Computed values

[MoOF3(H2O)2](aq) + HF(aq) = [MoOF3(HF)(H2O)](aq) + H2O by ωB97M-V/SMD//B3LYP-D4 with no outer waters (remark: not checked against measurements, and ωB97M-V/SMD's mean absolute error on binding constants is 8.1 log units) → log10 equilibrium constant (25 °C) -5.0, standard Gibbs free energy of reaction at 25 °C 28.3 kJ/mol
bare Ru(0001), reaction PhNMe2 → C8H10N* + H* (by C-H scission; PhNMe2 = N,N-dimethylaniline), 1.01 nm² cell by RPBE//r2SCAN+rVV10 (remark: not checked against measurements) → final-state energy with products adsorbed, relative to reactants at infinite separation -0.56 eV
inward hopping of O atoms at the Al-terminated (001) facet of θ-CuAl2, adsorbed oxygen at 9.6 atoms per nm² (7 per cell), only the most loosely bound atom below the surface, moving from its most favorable site at most 2.15 Å deep to the most favorable one between 2.15 and 5 Å deep by BEEF-vdW on rescaled rev-vdW-DF2 geometries (remark: not checked against measurements; the layer reconstructs the surface, and other reconstructions may be lower; a host atom moved far off its site; a whole plane shifted sideways, so it may depend on the slab's size) → overall energy barrier without zero-point correction 1.23 eV
single Cu atom on free-standing monolayer 1H-MoSe2 with a single Mo vacancy by HSE06+rVV10 on r2SCAN+rVV10 geometries (remark: not checked against measurements; leaving the opening costs more) → energy barrier for passing through the monolayer from its lowest-energy site 0.25 eV
protonolysis reaction AlCl3 + (CH3)2NNH2 → Al(CH3N(CH3)NH)Cl2 + HCl in the gas phase by collision-limit rate theory on ωB97M-V//ωB97X-D3(BJ) (remark: this method missed its lab check on rates; no saddle was found, and the real rate may be far lower; the pair may be trapped as a complex) → upper bound on log10(k_∞/cm³ molecule⁻¹ s⁻¹) at 100 °C -14.5, upper bound on log10(k_∞/cm³ molecule⁻¹ s⁻¹) at 200 °C -13.6, upper bound on log10(k_∞/cm³ molecule⁻¹ s⁻¹) at 300 °C -13.0, upper bound on log10(k_∞/cm³ molecule⁻¹ s⁻¹) at 400 °C -12.6
180° wall between polar domains on the (10-10) plane of wurtzite ZnS, (10-10) inversion domain boundary, IDB* structure, ε_xx = ε_yy = -4% with z ∥ c by LDA on r2SCAN+rVV10 geometries (remark: not checked against measurements) → σ_DW 235.7 mJ/m², domain-wall sideways-motion barrier per unit area (entire wall advancing one step) 388.9 mJ/m²
clean Si0.5Ge0.5(100)-p(2×2) with buckled dimers, B2H6 adsorbed, 1.22 nm² of surface per supercell by r2SCAN+rVV10 (remark: one random arrangement of the alloy) → shortest hydrogen–silicon distance, from the molecule to the surface 1.92 angstrom, Δd_max(B–H)/d_0 upon adsorption 4 %
Cd3In (Pm-3m) by r2SCAN + spin-orbit coupling (remark: not checked against measurements; the lattice has imaginary phonons at 295 K in one or more functionals) → total Fermi surface area, summed over both spins 35.3 Å⁻², average Fermi velocity 15.7 ×10⁵ m/s, N(E_F) 0.325 states/(eV atom)
(CH3)3CN on Mo(110) by rev-vdW-DF2 → Bader charge on the adsorbate (net) -0.93 e, work function change upon adsorption at one adsorbate per 1.12 nm² -0.55 eV, ω_max of the adsorbate (harmonic) 3008 cm-1
gas-phase reaction HfI4 + cyclo[NHSiH2NHSiH2] → Hf(NHSiH2NHSiH2I)I3, second reactant: a molecular model of a silazane ring of two Si; surface modeled: silicon nitride by ωB97X-D3(BJ) (remark: the new group bends back onto the metal, which a surface may not allow; a structure keeps a stray imaginary mode) → entropy of reaction at 298 K and 1 bar -158.8 J/(mol K), reaction zero-point energy change ΔE_ZPE 7.0 kJ/mol
amorphous multicomponent oxide with In, Ga and Zn cations in a mole ratio of 2:2:1, O atom (bonded to 1 In, 1 Ga and 1 Zn; 3.68 Å from the defect) at interstitial H (charge +1; as a hydroxyl; nearest metals In at 2.6 Å, In at 2.8 Å, In at 2.9 Å, In at 3.0 Å and Ga at 3.1 Å) by LAK on r2SCAN geometries (remark: such values missed their lab check; a learned potential made the glass) → C_Q(¹⁷O) 4.24 MHz
amorphous multicomponent oxide with In, Ga and Zn cations in a mole ratio of 1:2:1, In atom (with a share of the trapped electrons; neighbours O at 2.16, 2.34, 2.40 and 2.64 Å; nearest metal Ga at 2.94 Å; 2.52 Å from the defect) at an O vacancy holding one H (charge -1; as H on metal; the missing O was bonded to 1 In and 2 Ga; nearest metals Ga at 1.9 Å, In at 2.5 Å, Ga at 2.7 Å, In at 3.0 Å and In at 3.6 Å) by LAK on r2SCAN geometries (remark: such values missed their lab check, which had only other elements; a learned potential made the glass; metals trap two of the electrons, and in HSE06 such forms are almost never as stable as charge +1; includes a lasting rearrangement of the glass) → ¹¹⁵In C_Q -395 MHz, η_Q 0.51
elemental silicon, substitutional nitrogen (NSi), charge -1, C3v symmetry, local vibrational mode: the only one, 2-fold degenerate by RPBE at r2SCAN's lattice → harmonic frequency calculated in the 64-atom host supercell with one k-point 664 cm-1
gaseous Nb(OMe), name: methoxoniobium by B2GP-PLYP-D3(BJ)//ωB97X-D3(BJ) (remark: the triplet is spin-contaminated, so the true gap may differ much) → triplet energy relative to the quintet (without ZPE) 0.22 eV
beta-MoSi2 (P6222), Sn on Si's site by HSE06 (remark: this method missed its lab check) → only thermodynamically stable charge state 0.00 e
hydroxylated anatase TiO2(001), with 4.7 terminal OH per nm² by HSE06//r2SCAN+rVV10 (remark: the real surface's reconstruction is left out; a thin slab's edges, which may be those of its other face) → vacuum-aligned VBM energy -8.77 eV, conduction band edge energy on the absolute vacuum scale -4.80 eV
4H-SiC (P63mc), Ti on Si's site next to a vacancy of Si, 4H polytype, charge -2, spin 1, on the hexagonal site of Si and the quasi-cubic site of Si, about Cs symmetry, nucleus: Si with 4 C at 1.83 to 1.91 Å, 1.83 Å from the atom with the most spin, mean of 2 alike, the highest in isotropic coupling's size of 3 such by r2SCAN on HSE06 geometries (remark: the isotropic part lacks core polarization) → Fermi-contact hyperfine coupling a for silicon-29 12.6 MHz, axial component b of the ²⁹Si hyperfine tensor (A∥ = a + 2b) 0.10 MHz
the gas-phase reaction Hf(CH3O)(MeCp)2(CH3) → Hf(CH3O)(MeCp)2 + CH3 by r2SCAN-D4//PBE0-D3(BJ) (remark: not checked against measurements) → enthalpy change for the reaction at 298 K 252.0 kJ/mol
aqueous cleavage of the Si-B bond of Si(OH)3-BH3⁻ (a cluster model of boron-doped silicon) by water, +3 explicit H2O, pure H2O, direct, no adduct by LC-ωPBE-D3(BJ)/SMD//B3LYP-D4 (remark: this method missed its lab check; the change with temperature is unreliable) → decadic logarithm of the Eyring–Polanyi rate per bond in s⁻¹ at 80 °C in neat water -9.1, decadic logarithm of the Eyring–Polanyi rate per bond in s⁻¹ at 160 °C in neat water -6.7
InAl7N8 (Cm), Si on In's site, an ordered alloy by HSE06 + a hydrogenic model with r2SCAN's band mass (remark: the host's gap may be too narrow; this method missed its lab check) → transition level ε(0/+) measured from the VBM 4.50 eV, donor ionization energy (0/+) 0.05 eV
amorphous In-Ga-Zn oxide (In:Ga:Zn = 4:2:3), O atom (of a hydroxyl; neighbours In at 2.14 Å (which has 6 O), In at 2.20 Å (6 O); H at 0.983 Å; 0.98 Å from the defect) at interstitial H (charge -1; as a hydroxyl; nearest metals Zn at 2.5 Å, In at 2.5 Å, In at 2.5 Å, In at 2.7 Å and Zn at 2.9 Å) by r²SCAN (remark: not checked against measurements; a learned potential made the glass; it may ionize in a larger cell; metals trap two of the electrons, and in HSE06 such forms are almost never as stable as charge +1; without the cell's charged background, about 0.2 eV higher per unit of positive charge; with the core hole its sign may differ) → initial-state ΔBE(O 1s) vs. the O mean in the defect-free film 0.72 eV, initial-state contribution to the O 1s binding energy shift, referenced to the same atom with no defect present 0.82 eV
PtMo (Pmma) by RPBE + Boltzmann transport (remark: the same calculation in r2SCAN missed its lab check) → ρ_ph along the a axis at 295 K 20.4 micro-ohm cm, electron-phonon resistivity at 295 K along [010] 18.3 micro-ohm cm, ρ_c(295 K), phonon-limited 40.6 micro-ohm cm, direction-averaged phonon-limited resistivity at 295 K 23.4 micro-ohm cm
Cu adatom on free-standing monolayer black phosphorus by HSE06 (remark: not checked against measurements) → binding energy of the free neutral atom to the sheet (positive if bound) 1.67 eV
an O vacancy near the interface of nitrided SiO2 on Si(001), 1.1 Å into the Si from interface 1, total charge 0, reaction: Si-Si + H2 → Si-H + H-Si by r2SCAN + harmonic transition-state theory (remark: one path at one site in one model; only H's modes are counted; no tunnelling; not checked against measurements) → k_H/k_D for the forward reaction at 125 °C 3.3, k_H/k_D for the forward reaction at 400 °C 2.5, reverse H/D kinetic isotope effect at 125 °C 3.2, reverse H/D kinetic isotope effect at 400 °C 2.1
am-InGaZnO4, O atom (bonded to 1 In, 1 Ga and 2 Zn; to 2 In, 1 Ga and 1 Zn without the defect; 3.90 Å from the defect) at an O vacancy holding two H (charge +2; as one H on metal and a hydroxyl; the missing O was bonded to 3 In; nearest metals In at 2.0 Å, In at 2.1 Å, In at 2.3 Å, Zn at 3.1 Å and In at 3.2 Å) by r²SCAN (remark: not checked against measurements; a learned potential made the glass; without the cell's charged background, about 0.2 eV higher per unit of positive charge; with the core hole its sign may differ) → initial-state ΔBE(O 1s) vs. the O mean in the defect-free film 0.04 eV, initial-state contribution to the O 1s binding energy shift, referenced to the same atom with no defect present 0.00 eV
reaction CF3CH2I(g) + e⁻ → CF3CHI⁻(g) + H(g), parent molecule: 1,1,1-trifluoro-2-iodoethane by B2GP-PLYP-D3(BJ)//ωB97X-D3(BJ) (remark: not checked against measurements) → 0 K thermochemical threshold energy 2.22 eV
CH3CH* → CH3C* + H* on Rh(211) by harmonic transition-state theory on RPBE//rev-vdW-DF2 → log₁₀ of the forward rate constant k_f (s⁻¹) at 200 °C 10.5, log₁₀ of the forward rate constant k_f (s⁻¹) at 300 °C 10.9, log₁₀ of the forward rate constant k_f (s⁻¹) at 400 °C 11.2, log10 of the site-normalized backward rate constant in s⁻¹ at unit coverages, 300 °C 5.9
hexagonal lanthanum sesquioxide (P-3m1), scandium on the lanthanum site (ScLa) by r2SCAN with HSE06 band edges (remark: the carriers may be the host's own; a charge may not be stable; a further charge may be stable) → highest thermodynamically stable charge state 2 e
oxygen vacancy near the a-SiO2/a-InGaZnO4 interface, 0.8 Å into the amorphous InGaZnO4 from interface 1, total charge 0, reaction: among the atoms of the O vacancy + H2, a step that breaks Ga-H, In-O, In-O, In-Si and O-H and forms Ga-H, In-O, In-O and Si-H by HSE06 + transition-state theory with a kT/h prefactor (remark: one path at one site in one model; a more direct path may be much lower; not checked against measurements) → log10 of the zero-point-energy-corrected forward reaction frequency in Hz (s⁻¹) at 125 °C -4.5, log10 of the zero-point-energy-corrected forward reaction frequency in Hz (s⁻¹) at 400 °C 2.9, log10(k_rev/s⁻¹) with zero-point energy correction at 125 °C -7.8, log10(k_rev/s⁻¹) with zero-point energy correction at 400 °C 0.9
β-trisilicon tetranitride, carbon–vacancy defect pair (CN–VN), charge +1, spin 1/2, on the N site with 3 Si at a mean 1.74 Å and the N site with 3 Si at a mean 1.74 Å, about C1 symmetry, nucleus: Si with 2 N at 1.74 Å and 1 C at 1.85 Å, 1.85 Å from the atom with the most spin by HSE06 (remark: this charge is never the stable one; the isotropic part lacks core polarization) → Fermi-contact hyperfine coupling a for silicon-29 34.3 MHz, axial component b of the ²⁹Si hyperfine tensor (A∥ = a + 2b) 1.16 MHz
bare Ge(100), with buckled dimers (p(2×2)), surface Ge atom (bonded to 3 Ge, and to N of the adsorbate; 0.5 Å below the adsorbate-free surface's top heavy atom; one of 2 alike) beside the adsorbed product of the step Hf(NMe2)4 → Hf(NMe2)3* + NMe2*, coverage 0.78 per nm² by r2SCAN+rVV10 (remark: the product may have lower forms) → smallest bonded Ge–Ge distance 2.46 angstrom, largest bond length d(Ge–Ge) 2.51 angstrom, surface–adsorbate Ge–N bond length 1.88 angstrom
clean Si(001)-2×1, with its top layer of Ge, reaction S (adatom) + Ge (top layer) → S (top layer) + Ge (adatom) (incorporation of an adatom), 2.36 nm² cell by HSE06-D3(BJ)//r2SCAN+rVV10 (remark: its k-points omit Γ, so the gap may be too wide) → calculated gap of the thin slab with its surface states (with S as an adatom) 1.08 eV, highest occupied level of the slab (with S as an adatom, relative to vacuum) -5.39 eV, lowest unoccupied level of the slab (with S as an adatom, relative to vacuum) -4.31 eV, calculated gap of the thin slab with its surface states (with S in the top layer, and the Ge atom that it displaced as an adatom nearby) 1.06 eV, highest occupied level of the slab (with S in the top layer, and the Ge atom that it displaced as an adatom nearby, relative to vacuum) -5.26 eV, lowest unoccupied level of the slab (with S in the top layer, and the Ge atom that it displaced as an adatom nearby, relative to vacuum) -4.20 eV